crystal & case & method & remark & energy of the heaped or upright form less the flat-lying form [eV] \\
\hline
a 6-atom Ru cluster on Ta(110) & unreacted with the surface & PBEsol & the same calculation in r2SCAN+rVV10 missed its lab check & 2.58 \\